Within PBEsol on HSE06 geometries, the nitrogen-boron pair (N_i–B_Al) in 2H-AlN (charge +1, spin 1, about Cs symmetry, nucleus: Al with 4 N at 1.87 to 1.90 Å, 4.2 Å from the atom with the most spin, mean of 2 alike) (remark: the ground state is unsure) is found to have a ²⁷Al quadrupolar coupling constant of 2.15 MHz and a Voronoi atomic spin population ρ of 0.009 electrons.